| Crystal | Symmetry | Theory | Computed band gap [eV] |
|---|---|---|---|
| Sr2CoIn2O6 | C2/m | TPSS | 0.00 |